Ge/ZnSSe (93.75% Se), pseudomorphic on GaAs(110) was studied in HSE06 + SOC (remark: this method failed a lab check: barrier for electrons), where its electron barrier from the first layer into the second equals 0.0386 eV.